Simulation summary

| formula | symmetry | case | method | remark | result |
|---|---|---|---|---|---|
| HfZrO4 | Pc | La on Zr's site next to a vacancy of O, on the O site with 1 Hf + 2 Zr neighbours at a mean 2.11 Å, net spin 1 μB at charge +2 and 0 μB at charge +1 | DD-r²SCAN + one-dimensional multiphonon theory with HSE06 coupling | the host also self-traps holes; from an extrapolated curve; such values missed their lab check badly, and real capture can be far faster | σp (direct multiphonon, 300 K, q = +1) 2.3e-16 cm² |
| amorphous SiO2 surface carrying 4.1 × 10¹⁴ OH/cm² | - | band of the bend of OH bonded to Si (the highest in wavenumber of 3 such; one mode per cell) at the reacting site before the step O-H* + SiMe3(OEt) → O-SiMe2(OEt)* + CH4, computational cell 1.5 nm² in area | rev-vdW-DF2 | not checked against measurements; one small patch, and a learned potential made the glass | IR intensity per cell with the field normal to the surface 22 km/mol |
| O atom in an interstitial position near the boundary between orthorhombic Hf0.5Zr0.5O2(100) and amorphous Al2O3 | - | 0.6 Å into the orthorhombic Hf0.5Zr0.5O2 from interface 1, bonded to 1 Hf + 1 O + 1 Zr at charge 0, bonded to 2 Al + 1 Hf + 1 Zr at charge -2 | TASK | one site in one model; shallow levels aren't counted; the defect moves or rebonds away from this site; its depth differs with its charge | favoured charge state with the Fermi level at the valence band edge of orthorhombic Hf0.5Zr0.5O2 0.00 e; stable charge state (EF at CBM of orthorhombic Hf0.5Zr0.5O2) -2 e |
| sphalerite zinc telluride | - | tellurium divacancy, most stable configuration of each charge state | hybrid DFT (HSE06) | not checked against measurements | P_min (q = +2, EF at VBM), lowest principal value of the elastic dipole tensor Pij (P > 0 for expansion) 4.1 eV; second-largest principal value of the elastic dipole tensor Pij at q = +2 with the Fermi level at the valence band edge (positive sign for expansion) 7.6 eV; elastic dipole tensor, max. principal value (q = +2, EF at VBM, > 0 for expansion) 9.0 eV |
| Rh(Me-amd)(CO) + CH4 → RhH(Me-amd)(CH3)(CO) (oxidative addition, gas phase) | - | Me-amd: N,N'-dimethylacetamidinate | transition-state theory with Eckart tunneling on r²SCAN-D4//ωB97X-D3(BJ) | the same calculation in ωB97M-V missed its lab check on rates; overstated, as the saddle lies below the reactants; may be far slower at low pressure | log₁₀ of the second-order rate constant (cm³ molecule⁻¹ s⁻¹) in the infinite-pressure limit at 100 °C -9.4; log₁₀ of the second-order rate constant (cm³ molecule⁻¹ s⁻¹) in the infinite-pressure limit at 200 °C -9.8; log₁₀ of the second-order rate constant (cm³ molecule⁻¹ s⁻¹) in the infinite-pressure limit at 300 °C -10.3; log₁₀ of the second-order rate constant (cm³ molecule⁻¹ s⁻¹) in the infinite-pressure limit at 400 °C -10.6 |
| bilayer of GaSe-type Ga2SeTe (Te-Ga-Ga-Se from the bottom) on ZrSe2 sliding from AbC AbbA to AbC BccB stacking | - | anion positions in capital letters, lowest plane first, strained to remove the lattice mismatch | DFT (LDA) | not checked against measurements | in-plane lattice parameter a 3.789 Å |
| alpha-Al2O3 | R-3c | Ca on Al's site, charge 0, spin 1/2, about C1 symmetry, nucleus: O with 4 Al at 1.84 to 1.98 Å, 4.92 Å from the atom with the most spin | PBEsol on HSE06 geometries | - | Fermi contact hyperfine coupling a_iso of ¹⁷O -1.95 MHz; anisotropic ¹⁷O hyperfine coupling constant b (A∥ = a + 2b) -4.94 MHz; ¹⁷O NQCC 1.92 MHz; net spin within the atom's Voronoi cell 0.030 electrons |
| Hf-O bond breaking by H3PO4(aq) in HfO2 modeled as a Hf(OH)3-OHf(OH)3 cluster | - | 2 additional explicit waters, etchant concentration 1 mol/L, via initial coordination of the entering group to the metal | LC-ωPBE-D3(BJ)/SMD//B3LYP-D4 | this method missed its lab check; includes the metal's uptake of water; the metal may hold too few waters; forms with a further bridge, which can be much lower, were left out | G(INT4) − G(separated reactants), bond intact, new non-aqua group on the metal, 25 °C -159.0 kJ/mol; Gibbs free energy of the fifth transition state (Hf–O bond cleavage) relative to the separated reactants at 25 °C -108.5 kJ/mol; relative Gibbs energy of the post-reaction complex (25 °C, separated reactants as zero) -112.9 kJ/mol |
| gaseous WHF | - | name: fluorohydridotungsten | binary-encounter-Bethe (BEB) theory on Hartree-Fock orbitals with an ωB97M-V threshold | not checked against measurements | total electron-impact ionization cross section at 10 eV 0.147 Å² |
| interstitial H near the Al2O3/In-terminated InAs(001) interface | - | 2.0 Å into the InAs from interface 2, the lower cation-terminated (001) face of InAs against Al2O3, bonded to 1 As at charge +1, bonded to 1 In at charge -1 | hybrid DFT (HSE06) | one site in one model; one charge is only metastable; includes a wider rearrangement of the stack; not converged with the cell's size; this method missed its lab check | (+1/-1) charge transition level above the VBM of amorphous Al2O3 2.83 eV; E_CBM(a-Al2O3) − ε(+1/-1) 2.61 eV |
| amorphous In-Ga oxide (In:Ga = 2:1) | - | Ga atom (bonded to 4 O; 2.93 Å from the defect) at an O vacancy holding two H (charge 0; as two H on metals; the missing O was bonded to 4 In; nearest metals In at 2.2 Å, In at 2.2 Å, In at 2.3 Å, In at 2.4 Å and Ga at 3.7 Å) | LAK on r²SCAN geometries | such values missed their lab check; a learned potential made the glass | C_Q (e²qQ/h) of ⁷¹Ga 21.4 MHz |
| cubic yttrium oxide | Ia-3 | Si on the Y site adjacent to an O self-interstitial, charge -1, C1 symmetry, further mode above the host's phonon bands: the only one, largest on an O with 3 Y as neighbours | DFT (r2SCAN) | - | harmonic frequency ω 645 cm⁻¹ |
| hydroxylated (001)-oriented monoclinic HfO2 surface with 7.6 × 10¹⁴ bridging OH/cm² | - | band of the antisymmetric Hf-O stretch of OH bonded to two Hf (4 modes per cell) at the reacting site after the step O-H* + MoO2Cl2 → O-MoO2Cl* + HCl, computational cell 1.1 nm² in area | r²SCAN+rVV10 | the product may have lower forms; less sure, as it couples to atoms that were held | weight of the assigned motion in the band 45 % |
| polar orthorhombic Hf0.5Zr0.5O2(111) thin film (space group Pca2_1) with iridium (111) top and bottom electrodes shorted together | - | 6 cation planes thick, ordered alloy, fcc Ir strained to fit the film, abrupt single-domain model, polarization counted from cubic fluorite, with 1/2 O removed and 1/2 N added for each outermost cation at its top interface, polarized away from the top interface | r²SCAN+rVV10 | not checked against measurements | Ez in the film (+z along the out-of-plane polarization) 2.0 MV/cm |
| In-Ga-O in the amorphous phase (In:Ga at. ratio 3:1) | - | O atom (bonded to 3 In; 3.63 Å from the defect) at an O vacancy holding two H (charge +2; as one H on metal and a hydroxyl; the missing O was bonded to 3 In and 1 Ga; nearest metals In at 2.1 Å, Ga at 2.2 Å, In at 2.2 Å, In at 2.5 Å and In at 3.4 Å) | DFT (r2SCAN) | not checked against measurements; a learned potential made the glass; without the cell's charged background, about 0.2 eV higher per unit of positive charge; with the core hole its sign may differ | initial-state oxygen 1s core-electron binding energy minus its mean value in the film without defects -0.31 eV; initial-state O 1s core-level binding energy shift relative to the same atom in the defect-free structure 0.01 eV |
| MgZn7Se8 | F-43m | Nb on Mg's site, an ordered alloy | hybrid DFT (HSE06) | - | zero-phonon transition energy for electron capture by the q = +2 defect 1.94 eV; Franck-Condon shift dFC for capture of an electron by a center of charge +2 0.31 eV; mean phonon energy of the q → q − 1 electron-capture transition with q = +2 25 meV; lower limit on the Huang–Rhys factor for electron capture by a center of charge +2 12.2; classical barrier for nonradiative electron capture in the +2 charge state 2.18 eV; peak emission energy Eem for electron capture at charge +2 (if radiative) 1.63 eV |
| CHCCHC* → CHCCH* + C* on Rh(100) | - | - | RPBE//rev-vdW-DF2 | - | forward barrier Ea,fwd, referenced to the adsorbed reactant 0.90 eV |
| Ir(CH2CHCH2)3* on NH-precovered Ir(211), 7.7 NH nm⁻² | - | slab area 1.82 × 10⁻¹⁴ cm² per cell | rev-vdW-DF2 | a rough estimate, and no saddle | barrier to passage of the molecule through the surface layer, measured from the gas phase 0.25 eV |
| amorphous indium tantalum oxide (In:Ta = 5:1 in atomic ratio) with interstitial hydrogen | - | +1 charge state, OH with O bonded to In×3 (2.24/2.30/2.31 Å), d(H···O) = 2.11 Å to the next O | DFT (r2SCAN) | a learned potential made the glass; this method's wavenumbers just missed their lab check | O-H stretching frequency in the harmonic approximation 3686 cm⁻¹; interatomic distance of the O–H bond 0.968 Å; Bader charge on H 0.57 e |
| wurtzite aluminum nitride | P63mc | S on the N site adjacent to the Al vacancy, charge +1, spin 3/2, about Cs symmetry, nucleus: N with 4 Al at 1.89 Å, 2.87 Å from the atom with the most spin, mean of 2 alike | r²SCAN on HSE06 geometries | the ground state is unsure; in a test radical the isotropic part was over 25% off the all-electron value | a_iso(¹⁴N) 1.71 MHz; ¹⁴N anisotropic hyperfine constant b (A∥ = a + 2b) 0.87 MHz |
| decomposition of adsorbed Al(C2H5)3 to adsorbed Al(C2H5)2 and adsorbed C2H5 on Al/Ru-terminated RuAl(110) | - | - | harmonic transition-state theory on rev-vdW-DF2 | this method missed its lab check on barriers | log10 of the forward rate coefficient in s⁻¹ at 200 °C 9.7; log10 of the forward rate coefficient in s⁻¹ at 300 °C 10.3; log10 of the forward rate coefficient in s⁻¹ at 400 °C 10.8; log10 of the reverse reaction rate per site in s⁻¹ at unit coverages and 300 °C 7.1; log10 of the reaction probability per incident gas molecule at 300 °C 0.0 |
| Al2SiO5 on GaN(0001) | - | N atom (bonded to 1 Si at 1.79 Å and 3 Ga at 1.98 to 2.03 Å; bonded to the added Si; 1.5 Å into the GaN from the interface at the Ga face (0001) of GaN) at a Ga dangling bond (backed by three N) with Si in place of the Ga (charge +1; spin moment 1 μB; 1.0 Å into the GaN from the interface at the Ga face (0001) of GaN) in a stack | HSE06 ΔSCF | atoms' shifts narrowly missed their lab check; one small model of the interface; the mean of any spin-split line | N 1s binding energy shift referenced to the average in the interior of defect-free GaN 1.15 eV |
| amorphous 3:2:1 indium-gallium-zinc oxide | - | O atom (neighbours Ga at 1.87 Å (which has 4 O), Ga at 1.93 Å (4 O), In at 2.13 Å (6 O); 1.46 Å from the defect) at an O vacancy (charge +2; the missing O was bonded to 1 In and 2 Ga; nearest metals Ga at 1.7 Å, In at 2.4 Å, Ga at 2.9 Å, Ga at 3.0 Å and In at 3.4 Å) | LAK ΔSCF on r²SCAN geometries | not checked against measurements; a learned potential made the glass; includes a lasting rearrangement of the glass; without the cell's charged background, about 0.2 eV higher per unit of positive charge | XPS chemical shift ΔEb of the O 1s level relative to its mean in the defect-free film 0.79 eV |
| tetragonal intermetallic Ru2Al3 | I4/mmm | vacancy-assisted Li migration, substitutional on the Al site, paired with V_Al | RPBE on r²SCAN geometries | not checked against measurements; an upper bound; activation energies built on it missed their lab check | migration energy in the (001) plane 0.78 eV; Em (3D), upper bound 2.55 eV; highest saddle-point energy for solute jumps, relative to the most stable solute–vacancy pair 0.27 eV |